Calculated properties

O vacancy in amorphous In–Zn–O with a cation ratio In:Zn of 1:2, 26 sampled electron trap sites, EF at the CBM
functional: r²SCAN
remark: a learned potential made the glass; not checked against measurements
share of sites whose stable charge is 0: 4 %

V_O in a-In-Ga-Mg-O (In:Ga:Mg = 1:1:1), 24 sampled electron trap sites, EF at the CBM
functional: HSE
remark: a learned potential made the glass; not checked against measurements
share of sites whose stable charge is 0: 92 %
share of sites whose stable charge is +2: 8 %

O vacancy in amorphous In–La–O with a cation ratio In:La of 5:1, 12 sampled electron trap sites, EF at the CBM
functional: HISS
remark: a learned potential made the glass; not checked against measurements
share of sites whose stable charge is 0: 58 %
share of sites whose stable charge is +2: 42 %